formula & symmetry & functional & ΔH$_{f}$ [eV per atom] \\
\hline
SrZn2 & Imma & DFT (r2SCAN) & -0.25 \\
thorium rhodium hydride ThRhH$_{6}$ & R$\bar{3}$m & DFT (r2SCAN) & -0.38 \\
Li-Hg compound Li$_{2}$Hg$_{3}$ & P4/mbm & DFT (r2SCAN) & -0.29 \\
Ca-Mg-Ni compound CaMg$_{3}$Ni$_{2}$ & P6/mmm & DFT (PBEsol) & -0.03 \\
TaNi3 & Pmmn & DFT (r2SCAN) & -0.34 \\
platinum zinc aluminum silicide Pt$_{2}$ZnAl$_{2}$Si & P$\bar{4}$m2 & DFT (PBE) & -0.68 \\
Zn$_{2}$TeI$_{2}$ & I$\bar{4}$m2 & r²SCAN+rVV10 & -0.61 \\
DyWN2 & P63/mmc & DFT (r2SCAN) & -0.96 \\
NaAsSe$_{2}$ & C2/c & DFT (r2SCAN) & -0.64 \\
CdSnAsP & I2$_{1}$2$_{1}$2$_{1}$ & r²SCAN+rVV10 & -0.17 \\
Pd4Be3 & I4/mmm & DFT (r2SCAN) & -0.57 \\
barium thallium germanide BaTl$_{3}$Ge & I4mm & DFT (PBEsol) & -0.23 \\